First-principles data

Compound	System	Theory	Result
otherwise H-covered Si(001)-2×1 with unrebonded SB steps	reaction SiH3CH3(g) → SiH3* + CH3* (dissociative adsorption) at two neighbouring atoms of a step's edge (bare Si and bare Si), 4.73 nm² cell	r2SCAN+rVV10	ΔZPE‡ (transition state minus adsorbed state) -0.03 eV; zero-point energy correction to the transition-state energy relative to the separated reactants -0.01 eV; ΔZPE_ads before reaction 0.02 eV; ΔZPE of reaction (separated reactants → product) 0.04 eV
hydroxylated (101) surface of α-cristobalite SiO2, 4.9 OH nm⁻², all single silanols	reaction O-Hf(C5H5)(NMe2)2* + NH2 → O-Hf(C5H5)(NMe2)(NMeCH2)* + NH3 (hydrogen abstraction by a radical; following O-H* + HfCp(NMe2)3 → O-Hf(C5H5)(NMe2)2* + HNMe2; the grafted Hf is bonded to one O of the surface), 1.63 nm² cell	r2SCAN+rVV10	ΔZPE‡ (transition state minus adsorbed state) -0.06 eV; zero-point energy correction to the transition-state energy relative to the separated reactants -0.01 eV; ΔZPE_ads before reaction 0.06 eV; ZPE contribution to the overall reaction energy, with reactants and products both at infinite separation 0.04 eV